[hybrid DFT (HSE06)] diamond cubic Si [Fd-3m], Tl on Si's site, charge 0, spin 1/2, about C3v symmetry, nucleus: Si with 4 Si at 2.35 to 2.36 Å, 3.71 Å from the atom with the most spin, mean of 3 alike (remark: probably depends on the cell's size; the isotropic part lacks core polarization): eigenvalue of A(²⁹Si) closest to zero = -4.24 MHz, ²⁹Si A-tensor principal component of second-largest magnitude = -4.62 MHz, largest-magnitude principal value of the ²⁹Si hyperfine tensor = -19.0 MHz
[hybrid DFT (HSE06)] 4H-SiC [P63mc], In on Si's site, 4H polytype, charge 0, spin 1/2, on the hexagonal site of Si, about C1 symmetry, nucleus: Si with 4 C at 1.86 to 1.89 Å, 5.01 Å from the atom with the most spin (remark: rough, as it's sensitive to the k-mesh; the isotropic part lacks core polarization): eigenvalue of A(²⁹Si) closest to zero = 13.8 MHz, ²⁹Si A-tensor principal component of second-largest magnitude = 22.0 MHz, largest-magnitude principal value of the ²⁹Si hyperfine tensor = 22.7 MHz